Li<sub>3</sub>POSe<sub>3</sub> (Cm); r2SCAN meta-GGA; theoretical lowest direct bandgap: 2.914 eV
SnTi<sub>2</sub>SSe<sub>5</sub> (P3m1); r²SCAN+D3(BJ); heat of formation: -1.0 eV/atom
A15 GaV<sub>3</sub> (Pm-3n); DFT (PBEsol); average volume per atom: 13 Å3/atom
InSc<sub>8</sub> (I4/mmm); DFT-LDA; average DOS within approximately ±0.4 eV of the Fermi level: 1.736 states/eV per atom
In2AlAsSb2 (P3m1); r2SCAN meta-GGA (remark: without LO-TO splitting); highest Γ-point phonon frequency: 344 cm^-1
ZrN (P-62m); r²SCAN+rVV10; theoretical bandgap energy: 0.0 eV [measured: ZrN (NaCl type, Fm-3m): band gap 0 eV (a metal, no gap)]
KFrF<sub>2</sub> (R-3m), -1.2% biaxial strain parallel to (0001); PET-MAD-S 1.6 (machine-learned potential); average volume per atom: 24 Å3/atom
GaMgLi<sub>2</sub> (Fm-3m); PET-OMAD-S (machine-learned potential) (remark: without LO-TO splitting); highest Γ-point phonon frequency: 352 cm^-1